First-principles data

Within DFT (PBEsol), diffusion of Ag along the fcc Cu Σ5 (310)[001] symmetric tilt GB (remark: the same calculation in r2SCAN missed its lab check; may depend on the cell's width) is found to have a migration activation energy E_m of interstitial(cy) Ag parallel to [001] of 1.30 eV and a migration activation energy E_m of interstitial(cy) Ag parallel to [1-30] of 1.38 eV.